{"compound": "Ni2Zn11 intermetallic", "space_group": "I-43m", "method": "r²SCAN", "mean Bader atomic volume of nickel [Å³]": 12.8, "mean Bader atomic volume of zinc [Å³]": 13.2}
{"compound": "Sc4Pd15In", "space_group": "P4/mmm", "method": "r²SCAN", "mean Bader atomic volume of scandium [Å³]": 9.9, "mean Bader atomic volume of palladium [Å³]": 17.4, "mean Bader atomic volume of indium [Å³]": 14.7}
{"compound": "indium telluride In2Te3", "space_group": "C2/m", "method": "r2SCAN+rVV10", "mean Bader atomic volume of indium [Å³]": 23.5, "mean Bader atomic volume of tellurium [Å³]": 43.1}
{"compound": "Ga2Rb2Si3O10", "space_group": "C2", "method": "r²SCAN", "mean Bader atomic volume of rubidium [Å³]": 27.4, "mean Bader atomic volume of gallium [Å³]": 8.6, "mean Bader atomic volume of silicon [Å³]": 2.8, "mean Bader atomic volume of oxygen [Å³]": 17.6}
{"compound": "calcium scandium platinum silicide Ca2ScPt7Si3", "space_group": "I-4m2", "method": "r²SCAN", "mean Bader atomic volume of calcium [Å³]": 12.5, "mean Bader atomic volume of scandium [Å³]": 9.4, "mean Bader atomic volume of platinum [Å³]": 22.7, "mean Bader atomic volume of silicon [Å³]": 11.0}
{"compound": "BaNi2Al3 intermetallic", "space_group": "Cmcm", "method": "r²SCAN", "mean Bader atomic volume of barium [Å³]": 25.3, "mean Bader atomic volume of nickel [Å³]": 22.7, "mean Bader atomic volume of aluminum [Å³]": 12.4}
{"compound": "V2Pd8Au intermetallic", "space_group": "C2/m", "method": "r²SCAN", "mean Bader atomic volume of vanadium [Å³]": 10.0, "mean Bader atomic volume of palladium [Å³]": 15.8, "mean Bader atomic volume of gold [Å³]": 17.6}
{"compound": "C13H16FNO", "space_group": "P21", "method": "r2SCAN+rVV10", "mean Bader atomic volume of carbon [Å³]": 8.9, "mean Bader atomic volume of hydrogen [Å³]": 6.4, "mean Bader atomic volume of oxygen [Å³]": 18.0, "mean Bader atomic volume of nitrogen [Å³]": 12.9, "mean Bader atomic volume of fluorine [Å³]": 15.4}
{"compound": "cesium rubidium tungsten sulfide CsRbWS4", "space_group": "P21/m", "method": "r2SCAN+rVV10", "mean Bader atomic volume of cesium [Å³]": 37.7, "mean Bader atomic volume of rubidium [Å³]": 27.1, "mean Bader atomic volume of tungsten [Å³]": 15.2, "mean Bader atomic volume of sulfur [Å³]": 35.1}
{"compound": "barium gold antimonide BaAu3Sb", "space_group": "Cmcm", "method": "r2SCAN+rVV10", "mean Bader atomic volume of barium [Å³]": 26.1, "mean Bader atomic volume of gold [Å³]": 24.6, "mean Bader atomic volume of antimony [Å³]": 25.4}
{"compound": "BaPd2Bi2 intermetallic", "space_group": "P4/nmm", "method": "r2SCAN+rVV10", "mean Bader atomic volume of barium [Å³]": 27.1, "mean Bader atomic volume of palladium [Å³]": 23.3, "mean Bader atomic volume of bismuth [Å³]": 28.3}
{"compound": "rubidium barium rhodium oxide Rb3Ba2RhO6", "space_group": "C2/m", "method": "r²SCAN", "mean Bader atomic volume of rubidium [Å³]": 24.8, "mean Bader atomic volume of barium [Å³]": 24.0, "mean Bader atomic volume of rhodium [Å³]": 11.1, "mean Bader atomic volume of oxygen [Å³]": 15.0}